[DFT-r2SCAN] Y3Mg3Zn8 in Immm: C44 = 48.0 GPa, C55 = 39.1 GPa, C66 = 57.1 GPa
[r2SCAN+rVV10] Ba7BiSe5 in Cmcm, No. 63: total spin magnetic moment with spin-orbit coupling = 0.94 μB per formula unit